clean W(110) surface, reaction MoCl5 → MoCl4* + Cl* at a full inhibitor layer of phenylphosphonic acid (bound by PhPO3H2 → PC6H6O3* + ½ H2; 2.0 per nm²), less one molecule per cell,, 1.48 nm² surface unit cell
functional: r2SCAN+rVV10
remark: not checked against measurements; from a constrained structure, not a true saddle
transition-state energy referenced to the reactants at infinite separation: -6.74 eV
energy barrier with respect to the adsorbed state: 0.04 eV
shift of the transition-state energy by the inhibitor, inhibited less uninhibited surface, each at its best site: 0.01 eV